Within r2SCAN shifted to the HSE06 gap, Ca13Nb3Si8O36 in P1 is found to have a long-wavelength refractive index of 1.76, an optical permittivity ε_opt of 3.09, a refractive index at 589 nm of 1.74, a long-wavelength birefringence of 0.032, a 589 nm birefringence of 0.134 and an E_onset (direct absorption, α = 1/μm) of 2.07 eV.

Sc3GaO in C2/c, no. 15 was studied in r²SCAN (remark: metallic, and in good metals electrons carry most of the heat), where its Pugh's ratio B/G equals 1.96, its longitudinal sound velocity v_L equals 6.05 km s⁻¹, its v_t equals 3.33 km s⁻¹, its mean sound velocity v_m equals 3.72 km s⁻¹, its T_D equals 424 K and its amorphous limit of the lattice thermal conductivity equals 1.0 W/m-K.

Within r²SCAN, La12Fe6Sn in Im-3, no. 204 is found to have an electronic density of states at the Fermi level N(E_F) of 0.95 per eV per atom.

Within r2SCAN+rVV10, PbYb2S4 in Pnma, no. 62 is found to have a Pb 6s contribution to N(E_F) in states per eV per Pb atom of 0.002, a Pb 6p contribution to N(E_F) in states per eV per Pb atom of 0.026, an Yb 5d contribution to N(E_F) in states per eV per Yb atom of 0.034, an Yb 4f contribution to N(E_F) in states per eV per Yb atom of 4.22 and a S 3p contribution to N(E_F) in states per eV per S atom of 0.067.